DFT results

We ran HSE06 on ZrNb2N (zirconium niobium nitride) [P4/nmm] and found that its calculated band gap is 0.00 eV.
We ran r2SCAN on yttrium scandate [R32] and found that its calculated Eg (direct) is 4.988 eV.
We ran r²SCAN+SOC on InGa3P2Sb2 [P3m1] (+1.5% biaxial strain in the (0001) plane) and found that its V/N is 26.5 Å³/atom.
We ran r2SCAN on the Mn-Fe-Zn compound MnFeZn4 [P4/mmm] and found that its electronic DOS in a window of about ±0.2 eV centered on the Fermi energy is 0.451 states/eV per atom, its spin polarization around the Fermi energy is -45.55 % and its maximum atom-resolved spin moment is 3.892 μ_B.
When Be4Mg3Se2Te5 [R3m] is calculated with AM05 (remark: doubtful: it includes the strain energy of another functional's geometry), the formation energy is -0.55 eV per atom.
We ran r2SCAN on Au2Ga2Se3S [Cm] and found that its static dielectric constant is 9.5.
We ran optB86b-vdW on nickel indium sulfide [C2/m] and found that its magnetic moment per atom is 0.00 μ_B/atom.
We ran PBEsol on AlGa3GeO8 [Cm] and found that its static dielectric constant is 10.2.